Simulation summary

DFT-LDA predicts that Mg₃ZnSe₄ (P4/mmm, #123) has a C33 of 138.3 GPa, a C44 of 45.66 GPa, a ν_VRH of 0.235, a v_L (polycrystal) of 5.274 km/s, a speed of sound (shear waves, polycrystal) of 3.105 km/s and a Debye temperature Θ_D from the average sound velocity of 382.5 K. WC gives CuAu-ordered InGaP2 (P-4m2) a C33 of 109.2 GPa, a C44 of 49.77 GPa, a ν_VRH of 0.271, a theoretical Vickers hardness (H_v, empirical model) of 5.871 GPa, a v_L (polycrystal) of 5.285 km/s and a speed of sound (shear waves, polycrystal) of 2.964 km/s. PBE+D3(BJ) predicts that indium monosulfide (P6₃/mmc, #194) has a C33 of 37.33 GPa, a C44 of 9.90 GPa and a ν_VRH of 0.270. r2SCAN+rVV10 gives germanane (germanium monohydride) (P3̄m1, #164) a C33 of 16.66 GPa and a C44 of 10.09 GPa. GFN1-xTB (tight binding) gives NbW₃S₈ (P6̄m2, #187) a C33 of 85.67 GPa and a C44 of 6.46 GPa. DFT (PBEsol) gives Ti₃AlN₄ (P3m1, #156) a C33 of 258.0 GPa, a C44 of 60.01 GPa, a ν_VRH of 0.369, a v_L (polycrystal) of 8.312 km/s, a speed of sound (shear waves, polycrystal) of 3.791 km/s and a Debye temperature Θ_D from the average sound velocity of 563.0 K. DFT (PBEsol) predicts that MgZnO₂ (R3m, #160) has a C33 of 223.6 GPa and a C44 of 36.22 GPa. DFT-LDA gives Li₂ClBr (R3̄m, #166) a C33 of 69.04 GPa, a C44 of 23.61 GPa, a ν_VRH of 0.231, a v_L (polycrystal) of 4.664 km/s, a speed of sound (shear waves, polycrystal) of 2.758 km/s and a Debye temperature Θ_D from the average sound velocity of 353.7 K.